Calculated properties

[TASK on r²SCAN geometries] V-doped β-Ga2O3 (C2/m, 1.67% of Ga sites substituted, 6.3×10²⁰ cm⁻³), neutral dopant in a periodic supercell, site coordinated by 6 O, undoped r2SCAN lattice parameters, without SOC (remark: not checked against measurements): V character of the CBM = 0.3 %, conduction band edge spin splitting (minority minus majority) = 0.008 eV